crystal, system, method, remark, result
amorphous InGaZnO_x (In/Ga/Zn molar ratio 4/1/1), "O atom (bonded to 3 In; 3.60 Å from the defect) at interstitial H (charge -1; as a hydroxyl; nearest metals In at 2.3 Å, Zn at 2.4 Å, In at 2.6 Å, In at 2.7 Å and In at 3.4 Å)", LAK on r²SCAN geometries, "such values missed their lab check; a learned potential made the glass; it may ionize in a larger cell; metals trap two of the electrons, and in HSE06 such forms are almost never as stable as charge +1; includes a lasting rearrangement of the glass", NQCC C_Q for ¹⁷O 5.21 MHz
amorphous InGaZnO4, "O atom (bonded to 1 In and 2 Ga; 3.90 Å from the defect) at interstitial H (charge +1; as a hydroxyl; nearest metals Ga at 2.4 Å, Zn at 2.5 Å, Zn at 2.7 Å, Zn at 2.8 Å and Ga at 3.0 Å)", r2SCAN, such values missed their lab check; a learned potential made the glass, NQCC C_Q for ¹⁷O 5.63 MHz; η_Q 0.34
amorphous In-Zn oxide (In:Zn = 1:2), "O atom (bonded to 1 In and 3 Zn; 2.81 Å from the defect) at an O vacancy holding one H (charge +1; as H on metal; the missing O was bonded to 2 In and 2 Zn; nearest metals Zn at 2.0 Å, Zn at 2.1 Å, In at 2.1 Å, In at 2.4 Å and Zn at 3.4 Å)", r2SCAN, such values missed their lab check; a learned potential made the glass, NQCC C_Q for ¹⁷O -2.43 MHz; η_Q 0.84
amorphous InGaZnO_x (In/Ga/Zn molar ratio 10/1/1), "O atom (bonded to 3 In and 1 Ga; 2.65 Å from the defect) at an O vacancy (charge +2; the missing O was bonded to 3 In; nearest metals In at 2.4 Å, In at 2.6 Å, In at 2.9 Å, In at 2.9 Å and Zn at 3.2 Å)", r2SCAN, such values missed their lab check; a learned potential made the glass, NQCC C_Q for ¹⁷O 3.64 MHz; η_Q 0.19
a-In-Ga-O (cation ratio In:Ga = 3:1), "O atom (bonded to 1 In and 2 Ga at 1.83 to 2.27 Å), pristine structure from quench run 3", r²SCAN with semicore states, such values missed their lab check; a learned potential made the glass, NQCC C_Q for ¹⁷O 3.96 MHz
amorphous InGaZnO_x (In/Ga/Zn molar ratio 3/1/2), "O atom (neighbours Ga at 1.87 Å (which has 4 O), In at 2.17 Å (5 O), In at 2.21 Å (6 O); 2.96 Å from the defect) at an O vacancy (charge 0; the missing O was bonded to 1 In, 1 Ga and 2 Zn; nearest metals Ga at 1.7 Å, Zn at 1.8 Å, Zn at 1.9 Å, In at 2.6 Å and Ga at 3.3 Å)", HSE06 on r²SCAN geometries, such values missed their lab check; a learned potential made the glass, NQCC C_Q for ¹⁷O 4.04 MHz; η_Q 0.40
amorphous InGaZnO_x (In/Ga/Zn molar ratio 4/2/3), "O atom (bonded to 2 In and 2 Zn; 3.89 Å from the defect) at interstitial H (charge -1; as H on metal; nearest metals In at 1.9 Å, In at 2.1 Å, In at 3.0 Å, Zn at 3.3 Å and Ga at 3.6 Å)", r2SCAN, "such values missed their lab check; a learned potential made the glass; usually not the lowest form at this charge; the sign means little, as η is near 1", NQCC C_Q for ¹⁷O 1.96 MHz; η_Q 0.97
amorphous InGaZnO_x (In/Ga/Zn molar ratio 5/1/6), "O atom (bonded to 2 In and 1 Zn; to 2 In and 2 Zn without the defect; 2.92 Å from the defect) at an O vacancy holding two H (charge +2; as one H on metal and a hydroxyl; the missing O was bonded to 2 In and 1 Ga; nearest metals Ga at 1.7 Å, In at 2.1 Å, Zn at 3.2 Å, In at 3.3 Å and Zn at 3.4 Å)", HSE06 on r²SCAN geometries, such values missed their lab check; a learned potential made the glass, NQCC C_Q for ¹⁷O 4.35 MHz
a-In-Ga-O (cation ratio In:Ga = 2:1), "O atom (bonded to 2 In and 1 Ga; 2.47 Å from the defect) at an O vacancy holding one H (charge +1; as H on metal; the missing O was bonded to 1 In and 2 Ga; nearest metals Ga at 2.1 Å, Ga at 2.5 Å, In at 3.1 Å, Ga at 3.2 Å and Ga at 3.6 Å)", LAK on r²SCAN geometries, such values missed their lab check; a learned potential made the glass, NQCC C_Q for ¹⁷O 4.33 MHz
a-Ga2O3, "O atom (bonded to 3 Ga at 1.83 to 2.01 Å), pristine structure from quench run 4", r2SCAN, such values missed their lab check; a learned potential made the glass, NQCC C_Q for ¹⁷O 6.21 MHz; η_Q 0.21
a-In2O3, "O atom (bonded to 4 In; 3.43 Å from the defect) at an O vacancy (charge +2; the missing O was bonded to 4 In; nearest metals In at 2.0 Å, In at 2.4 Å, In at 2.5 Å, In at 2.7 Å and In at 3.2 Å)", r2SCAN, such values missed their lab check; a learned potential made the glass; includes a lasting rearrangement of the glass, NQCC C_Q for ¹⁷O -2.32 MHz; η_Q 0.68
amorphous InGaZnO_x (In/Ga/Zn molar ratio 2/1/2), "O atom (bonded to 2 In, 1 Ga and 1 Zn; 3.53 Å from the defect) at an O vacancy (charge 0; the missing O was bonded to 1 In, 1 Ga and 1 Zn; nearest metals Zn at 1.7 Å, In at 1.8 Å, Ga at 2.4 Å, Zn at 2.9 Å and In at 3.2 Å)", HSE06 on r²SCAN geometries, such values missed their lab check; a learned potential made the glass, NQCC C_Q for ¹⁷O -0.73 MHz
a-Ga-Zn-O (cation ratio Ga:Zn = 1:2), "O atom (bonded to 4 Zn at 1.91 to 2.03 Å), pristine structure from quench run 2", LAK on r²SCAN geometries, such values missed their lab check; a learned potential made the glass, NQCC C_Q for ¹⁷O 1.23 MHz
amorphous InGaZnO_x (In/Ga/Zn molar ratio 1/3/2), "O atom (bonded to 2 Ga and 2 Zn; 3.55 Å from the defect) at an O vacancy holding one H (charge -1; as H on metal; the missing O was bonded to 2 In and 1 Ga; nearest metals Ga at 1.8 Å, In at 1.8 Å, In at 2.0 Å, Ga at 3.2 Å and Ga at 3.2 Å)", r2SCAN, "such values missed their lab check; a learned potential made the glass; it may ionize in a larger cell; metals trap two of the electrons, and in HSE06 such forms are almost never as stable as charge +1", NQCC C_Q for ¹⁷O -2.10 MHz; η_Q 0.45
amorphous InGaZnO_x (In/Ga/Zn molar ratio 2/1/1), "O atom (of a hydroxyl; neighbours Ga at 1.89 Å (which has 4 O), Zn at 2.17 Å (5 O), In at 2.19 Å (5 O); H at 1.012 Å; 1.01 Å from the defect) at interstitial H (charge +1; as a hydroxyl; nearest metals Ga at 2.5 Å, In at 2.6 Å, In at 2.6 Å, Zn at 2.8 Å and In at 2.9 Å)", LAK on r²SCAN geometries, such values missed their lab check; a learned potential made the glass, NQCC C_Q for ¹⁷O -4.73 MHz; η_Q 0.76
amorphous In-Zn oxide (In:Zn = 1:1), "O atom (bonded to 3 In and 1 Zn; 3.07 Å from the defect) at an O vacancy holding two H (charge +2; as one H on metal and a hydroxyl; the missing O was bonded to 4 In; nearest metals In at 2.0 Å, In at 2.1 Å, In at 2.4 Å, In at 2.6 Å and In at 3.5 Å)", HSE06 on r²SCAN geometries, such values missed their lab check; a learned potential made the glass, NQCC C_Q for ¹⁷O 2.90 MHz
amorphous InGaZnO_x (In/Ga/Zn molar ratio 3/1/1), "O atom (bonded to 3 In and 1 Ga; 3.29 Å from the defect) at interstitial H (charge +1; as a hydroxyl; nearest metals In at 2.6 Å, In at 2.7 Å, In at 2.8 Å, Ga at 2.8 Å and In at 3.0 Å)", HSE06 on r²SCAN geometries, such values missed their lab check; a learned potential made the glass, NQCC C_Q for ¹⁷O 2.66 MHz
amorphous In-Ga-Zn oxide (In:Ga:Zn = 3:2:1), "O atom (bonded to 2 In, 1 Ga and 1 Zn; 3.71 Å from the defect) at an O vacancy (charge 0; the missing O was bonded to 3 In and 1 Ga; nearest metals Ga at 1.4 Å, In at 1.8 Å, In at 2.3 Å, In at 2.9 Å and Ga at 3.7 Å)", HSE06 on r²SCAN geometries, such values missed their lab check; a learned potential made the glass; the structure isn't a minimum in HSE06, NQCC C_Q for ¹⁷O -2.57 MHz
amorphous In-Ga-Zn oxide (In:Ga:Zn = 2:1:3), "O atom (bonded to 2 In and 1 Ga; 3.99 Å from the defect) at an O vacancy (charge +2; the missing O was bonded to 1 In, 1 Ga and 2 Zn; nearest metals Zn at 2.1 Å, Zn at 2.1 Å, In at 2.4 Å, Ga at 2.6 Å and In at 3.0 Å)", LAK on r²SCAN geometries, such values missed their lab check; a learned potential made the glass, NQCC C_Q for ¹⁷O 3.99 MHz
amorphous In-Ga-Zn oxide (In:Ga:Zn = 1:1:4), "O atom (bonded to 4 Zn; to 1 In and 3 Zn without the defect; 3.55 Å from the defect) at an O vacancy holding one H (charge +1; as H on metal; the missing O was bonded to 4 Zn; nearest metals Zn at 2.0 Å, Zn at 2.0 Å, Zn at 2.0 Å, Zn at 3.0 Å and Zn at 3.4 Å)", r2SCAN, such values missed their lab check; a learned potential made the glass, NQCC C_Q for ¹⁷O -1.47 MHz; η_Q 0.61
amorphous In-Ga oxide (In:Ga = 1:5), "O atom (bonded to 3 Ga; 3.37 Å from the defect) at an O vacancy holding two H (charge +2; as one H on metal and a hydroxyl; the missing O was bonded to 1 In and 3 Ga; nearest metals Ga at 1.9 Å, Ga at 2.2 Å, Ga at 2.3 Å, In at 2.5 Å and Ga at 3.6 Å)", HSE06 on r²SCAN geometries, such values missed their lab check; a learned potential made the glass, NQCC C_Q for ¹⁷O 6.08 MHz
a-Ga-Zn-O (cation ratio Ga:Zn = 1:5), "O atom (bonded to 4 Zn; 2.85 Å from the defect) at an O vacancy holding two H (charge 0; as two H on metals; the missing O was bonded to 2 Ga and 1 Zn; nearest metals Ga at 1.7 Å, Zn at 1.9 Å, Ga at 2.9 Å, Zn at 3.4 Å and Zn at 3.6 Å)", HSE06 on r²SCAN geometries, such values missed their lab check; a learned potential made the glass; includes a lasting rearrangement of the glass, NQCC C_Q for ¹⁷O 1.78 MHz
amorphous In-Zn oxide (In:Zn = 1:5), "O atom (bonded to 1 In and 3 Zn; 3.11 Å from the defect) at an O vacancy holding one H (charge +1; as H on metal; the missing O was bonded to 3 In; nearest metals In at 2.1 Å, In at 2.2 Å, In at 2.9 Å, In at 3.5 Å and Zn at 3.6 Å)", LAK on r²SCAN geometries, such values missed their lab check; a learned potential made the glass, NQCC C_Q for ¹⁷O 3.25 MHz
amorphous In-Ga-Zn oxide (In:Ga:Zn = 1:4:1), "O atom (bonded to 3 Ga; 2.97 Å from the defect) at interstitial H (charge +1; as a hydroxyl; nearest metals Ga at 2.4 Å, Ga at 2.6 Å, In at 2.6 Å, Ga at 2.8 Å and Ga at 2.9 Å)", r2SCAN, such values missed their lab check; a learned potential made the glass; includes a lasting rearrangement of the glass, NQCC C_Q for ¹⁷O 4.76 MHz; η_Q 0.43